| compound | space group | system | theory | remark | result |
|---|---|---|---|---|---|
| α-aluminum(III) oxide | No. 167 | C(O)–V(O) pair, charge +1, spin 1/2, about C1 symmetry, nucleus: Al with 5 O at 1.88 to 2.02 Å and 1 C at 1.99 Å, 1.99 Å from the atom with the most spin | HSE06 | - | ²⁷Al quadrupolar coupling constant -6.88 MHz; electric field gradient asymmetry parameter 0.36; local spin population from Voronoi analysis 0.032 electrons; atomic s spin population ρs (PAW sphere) 0.004 electrons; p contribution to the site's PAW-sphere spin magnetisation 0.008 electrons; d-orbital spin population in the atom's PAW sphere 0.006 electrons |
| wurtzite aluminium nitride | - | Ge(N), charge +1, spin 1, about Cs symmetry, nucleus: Al with 4 N at 1.86 to 1.93 Å, 4.71 Å from the atom with the most spin, mean of 2 alike | PBEsol on HSE06 geometries | the sign means little, as η is near 1 | ²⁷Al quadrupolar coupling constant -5.61 MHz |